Calculated properties

Formula; Space group; Functional; Compression modulus [GPa]
YNiRhGe₂; P4/nmm; r²SCAN; 145
Sr₂MgAu₂; C2/m; r²SCAN; 36